Calculated properties

Compound & Symmetry & System & Method & Remark & Result \\
\hline
La2Rh4FeBi3 & P-4m2, No. 115 & - & r2SCAN+SOC & not the ground state & average DOS within approximately ±0.2 eV of the Fermi level 0.623 states/eV per atom; largest atomic spin magnetic moment 3.189 μB; magnitude of the largest atomic orbital magnetic moment 0.080 μB \\
palladium silicide & P63/mmc, No. 194 & - & DFT-PBEsol & - & average DOS within approximately ±0.2 eV of the Fermi level 0.447 states/eV per atom \\
Co2Ni3Al3 & Amm2, No. 38 & - & BEEF-vdW & - & average DOS within approximately ±0.2 eV of the Fermi level 0.696 states/eV per atom; DOS spin polarization near EF -51.19 %; largest atomic spin magnetic moment 0.993 μB \\
PbPd6Bi & P4/mmm & on the lattice of TiPd6Bi & DFT (r2SCAN) & doubtful: the k-mesh, or the interpolation on it, may be too coarse & average DOS within approximately ±0.2 eV of the Fermi level 0.430 states/eV per atom \\
gray arsenic & R-3m, No. 166 & at 0.5 GPa & HSE12s & - & average DOS within approximately ±0.2 eV of the Fermi level 0.048 states/eV per atom \\
CoAu3In4 & P-3m1, No. 164 & - & hybrid DFT (HSE06) & - & average DOS within approximately ±0.2 eV of the Fermi level 0.418 states/eV per atom \\
FeCoSn & P3m1 & - & WC & - & average DOS within approximately ±0.2 eV of the Fermi level 0.451 states/eV per atom; DOS spin polarization near EF 18.05 %; largest atomic spin magnetic moment 2.828 μB \\
PtNiF2 & R-3m, No. 166 & +3.6% biaxial strain in the (0001) plane, other dimensions held & DFT (LDA) & - & average DOS within approximately ±0.2 eV of the Fermi level 1.014 states/eV per atom; Fermi-surface average of vF 2.034 10⁵ m/s; DOS spin polarization near EF 4.50 %; largest atomic spin magnetic moment 1.585 μB \\
CaIrGaSn & Cmc21 & - & r2SCAN+SOC & - & average DOS within approximately ±0.2 eV of the Fermi level 0.442 states/eV per atom \\
Ag3Au3O4 & R-3m, No. 166 & +2.4% uniaxial strain along [0001] & DFT (LDA) & - & average DOS within approximately ±0.2 eV of the Fermi level 0.744 states/eV per atom \\
A15 triniobium aluminide & - & - & AM05 & - & average DOS within approximately ±0.2 eV of the Fermi level 1.537 states/eV per atom; stiffness matrix element C11 264.7 GPa; stiffness matrix element C12 124.8 GPa; stiffness matrix element C44 -43.32 GPa \\
MnIrCoAl & P4/nmm, No. 129 & +2.4% uniaxial strain along [001], other dimensions held & DFT (r2SCAN) & - & average DOS within approximately ±0.2 eV of the Fermi level 0.591 states/eV per atom; DOS spin polarization near EF 7.68 %; largest atomic spin magnetic moment 3.619 μB; orbital contribution to the magnetic moment of the most magnetic element 0.035 μB; energy relative to the unstrained structure 5.433 meV atom⁻¹; stress along the uniaxial loading direction (positive for tension) 5.651 GPa \\
HfPd2In & P4/mmm, No. 123 & - & hybrid DFT (HSE06) & - & average DOS within approximately ±0.2 eV of the Fermi level 0.370 states/eV per atom; Fermi-surface average of vF 5.081 10⁵ m/s; arithmetic mean of the Voigt and Reuss shear moduli 40.47 GPa; Hill-averaged Young's modulus 109.5 GPa; stiffness matrix element C11 180.2 GPa; stiffness matrix element C12 118.6 GPa \\
MgNi5 & Cmmm, No. 65 & - & optPBE-vdW & - & average DOS within approximately ±0.2 eV of the Fermi level 1.248 states/eV per atom; DOS spin polarization near EF -59.16 %; largest atomic spin magnetic moment 0.405 μB \\
RhSn & P213, No. 198 & at 1.5 GPa & BEEF-vdW & - & average DOS within approximately ±0.2 eV of the Fermi level 0.320 states/eV per atom \\
FePt6Au & P4/mmm, No. 123 & - & r2SCAN-L & doubtful & average DOS within approximately ±0.2 eV of the Fermi level 0.854 states/eV per atom; DOS spin polarization near EF -9.53 % \\
PtCo4Pd & P3m1, No. 156 & - & OFR2 & - & average DOS within approximately ±0.2 eV of the Fermi level 0.790 states/eV per atom; DOS spin polarization near EF -58.04 %; largest atomic spin magnetic moment 1.871 μB \\
In4NAs3 & Pmm2, No. 25 & +0.75% biaxial strain in the (001) plane & AM05 & - & average DOS within approximately ±0.2 eV of the Fermi level 0.038 states/eV per atom \\
Fe3PtNi4 & C2/m & - & TM & - & average DOS within approximately ±0.2 eV of the Fermi level 0.625 states/eV per atom; DOS spin polarization near EF -49.59 %; largest atomic spin magnetic moment 2.829 μB \\
Sr5Ag & P4/mmm & +1% biaxial strain in the (100) plane & HISS & - & average DOS within approximately ±0.2 eV of the Fermi level 0.989 states/eV per atom; energy relative to the unstrained structure 1.019 meV atom⁻¹; average in-plane normal stress (+ tensile, − compressive) 0.309 GPa \\
Sr2Pt4SnGeSi2 & P-4m2 & at 16 GPa & DFT (r2SCAN) & - & average DOS within approximately ±0.2 eV of the Fermi level 0.367 states/eV per atom \\
RhPdO2 & R-3m, No. 166 & -1.6% uniaxial strain along [0001] & DFT (r2SCAN) & - & average DOS within approximately ±0.2 eV of the Fermi level 0.145 states/eV per atom; energy relative to the unstrained structure 3.075 meV atom⁻¹; stress along the uniaxial loading direction (positive for tension) -5.096 GPa \\
MgTaBi & P4/nmm, No. 129 & - & DFT (r2SCAN) & - & average DOS within approximately ±0.2 eV of the Fermi level 0.655 states/eV per atom \\
delta-titanium dihydride & Fm-3m, No. 225 & +2% uniaxial strain along [110] & DFT (r2SCAN) & - & average DOS within approximately ±0.2 eV of the Fermi level 0.352 states/eV per atom; energy relative to the unstrained structure -3.865 meV atom⁻¹; stress along the uniaxial loading direction (positive for tension) -0.955 GPa \\
YCoIn5 & P4/mmm, No. 123 & - & TM & - & average DOS within approximately ±0.2 eV of the Fermi level 0.340 states/eV per atom \\
Ti2Ni & I4/mcm, No. 140 & - & hybrid DFT (HSE06) & - & average DOS within approximately ±0.2 eV of the Fermi level 0.712 states/eV per atom; stiffness matrix element C11 152.2 GPa; stiffness matrix element C12 222.5 GPa; stiffness matrix element C13 104.0 GPa; stiffness matrix element C33 190.7 GPa; stiffness matrix element C44 4.88 GPa \\
LaPd5 & F-43m, No. 216 & - & r2SCAN+SOC & - & average DOS within approximately ±0.2 eV of the Fermi level 0.819 states/eV per atom \\
BaSrMg2Si2 & P4mm & -2.4% uniaxial strain along [100] & hybrid DFT (HSE06) & - & average DOS within approximately ±0.2 eV of the Fermi level 0.042 states/eV per atom \\
bismuth(III) selenide & R-3m, No. 166 & at 2 GPa & hybrid DFT (HSE06) & - & average DOS within approximately ±0.2 eV of the Fermi level 0.129 states/eV per atom \\
MgHg2ZnO4 & Pmm2, No. 25 & on the lattice of MgCd2ZnO4 & PBEsol+D3 & - & average DOS within approximately ±0.2 eV of the Fermi level 0.148 states/eV per atom \\
tantalum(IV) sulfide & P42/mnm, No. 136 & - & DFT-PBEsol & - & average DOS within approximately ±0.2 eV of the Fermi level 0.457 states/eV per atom \\
Sc2Ge3 & Immm & - & optB86b-vdW & - & average DOS within approximately ±0.2 eV of the Fermi level 0.454 states/eV per atom \\